Simulation summary

We ran DFT-PBEsol on Sr6ZrO8 (space group #225) (+3% axial strain in the [111] direction) and found that its strain energy per atom is 6.736 meV per atom and its uniaxial stress (tension positive) is 4.282 GPa. We ran vdW-DF-cx on NiO2 (nickel dioxide) (space group #186) (ε_biax = +0.75% in the (0001) plane) (remark: doubtful: it relaxed to a cell whose proportions differ from the given one's by over 8%) and found that its strain energy per atom is 1.493 meV per atom and its mean in-plane stress σ_∥ (positive = tensile) is 3.302 GPa. We ran WC on ZnAlAsS (space group #160) (ε_biax = -1.2% in the (0001) plane) and found that its strain energy per atom is 2.839 meV per atom and its mean in-plane stress σ_∥ (positive = tensile) is -1.845 GPa. When 8H-silicon carbide (space group #186) (+3% axial strain in the [0001] direction) is calculated with Vashishta (force field), the strain energy per atom is 10.03 meV per atom and the uniaxial stress (tension positive) is 10.29 GPa.